Calculated properties

Compound & Space group & Theory & ⟨V$_{Bader}$⟩(Li) [Å³] & ⟨V$_{Bader}$⟩(Ag) [Å³] & ⟨V$_{Bader}$⟩(Al) [Å³] \\
\hline
AgAlLi & P3m1 & r2SCAN meta-GGA & 3.5 & 28.0 & 14.8 \\